Calculated properties

RbH4Cl (space group Pmmn); r²SCAN; shortest H–H bond length 0.75 Å; shortest H–Cl bond length 2.84 Å; shortest Rb–H bond length 3.09 Å
LaPdCuGa2 (space group P4/nmm); r²SCAN; shortest Cu–Ga bond length 2.48 Å; shortest Pd–Ga bond length 2.51 Å; shortest La–Cu bond length 3.28 Å
Fr4O5Te (space group I4); r2SCAN+rVV10; shortest O–Te bond length 1.86 Å; shortest Fr–O bond length 2.98 Å
MgRuSn (space group Fdd2); r²SCAN; shortest Mg–Ru bond length 2.75 Å; shortest Ru–Sn bond length 2.77 Å
Ir2HfIn (space group I4/mmm); r²SCAN; shortest Ir–Hf bond length 2.82 Å; shortest Ir–In bond length 2.82 Å
Rb2TaNiSe4 (space group Fddd); r2SCAN+rVV10; shortest Ni–Se bond length 2.39 Å; shortest Ta–Se bond length 2.41 Å; shortest Rb–Se bond length 3.53 Å
Cs3La2SmS6 (space group C2/m); r2SCAN+rVV10; shortest Sm–S bond length 2.84 Å; shortest La–S bond length 2.91 Å; shortest Cs–S bond length 3.49 Å
Nb2MnRu (space group P4/mmm); r²SCAN; shortest Nb–Mn bond length 2.64 Å; shortest Nb–Ru bond length 2.74 Å
Hg2SeAt (space group C2); r2SCAN+rVV10; shortest Hg–Se bond length 2.49 Å; shortest Hg–At bond length 2.89 Å
ErY2In3Te6 (space group C2/m); r2SCAN+rVV10; shortest Er–Te bond length 3.06 Å; shortest Y–Te bond length 3.09 Å; shortest In–Te bond length 3.36 Å
V2W5Mo5 (space group C2/m); r²SCAN; shortest V–Mo bond length 2.67 Å; shortest V–W bond length 2.68 Å; shortest Mo–Mo bond length 2.70 Å; shortest W–Mo bond length 2.70 Å; shortest W–W bond length 2.72 Å
Ni14PdPt (space group Amm2); r²SCAN; shortest Ni–Ni bond length 2.44 Å; shortest Ni–Pt bond length 2.50 Å; shortest Ni–Pd bond length 2.51 Å
Ba2InSbTe5 (space group Pnma); r2SCAN+rVV10; shortest In–Te bond length 2.77 Å; shortest Sb–Te bond length 2.85 Å; shortest Ba–Te bond length 3.45 Å
ZrPd5P (space group P4/mmm); r²SCAN; shortest Pd–P bond length 2.45 Å; shortest Zr–Pd bond length 2.82 Å
MgZrZn (space group P4mm); r²SCAN; shortest Mg–Zn bond length 2.80 Å; shortest Zr–Zn bond length 2.87 Å; shortest Mg–Mg bond length 3.13 Å
Ag2CuZnF6 (space group P21/c); r²SCAN; shortest Cu–F bond length 1.92 Å; shortest Zn–F bond length 1.97 Å; shortest Ag–F bond length 2.41 Å